First-principles data

* BaMg2Au, film, in (001) orientation,, thickness t ≈ 13 Å (ordered-cell indices), Cd substitution at the outermost Mg sites: HSE06 hybrid DFT density of states within about 0.2 eV of the Fermi level 0.506 states/eV per atom
* (101)-oriented ordered Li2S0.5Se0.5 surface [P4/mmm, no. 123], 13.4 Å thick film: HSE06 hybrid DFT calculated band gap 4.14 eV
* ScAuAg [P4/mmm]: DFT (PBEsol) volume 17.9 Å³ per atom
* Sc2TaC2 [C2/c]: HSE06 hybrid DFT volume 14.5 Å³ per atom
* In5AlAs3Sb3 [Amm2], S substituting for As (next to 6 In), 1 in 12: DFT-LDA density of states within about 0.4 eV of the Fermi level 0.369 states/eV per atom
* (100)-oriented Cu3InSe4 surface [I-42m, no. 121], 11.2 Å thick film: HSE06 hybrid DFT density of states within about 0.2 eV of the Fermi level 0.379 states/eV per atom
* TaMoTe4 [Pmn21, no. 31], two-dimensional structure, 2L: DFT-LDA cleavage energy 0.44 J/m²
* tin sesquiselenide (Sn2Se3) [R-3m, no. 166]: HSE06+D3(BJ) density of states within about 0.2 eV of the Fermi level 0.281 states/eV per atom